Computed values

Compound, Symmetry, Theory, Energy of mixing from VCoGe and VCoSi in the F-43m structure [meV/atom]
Co₄V₄Si₃Ge, P4̄3m, DFT (LDA), 0.279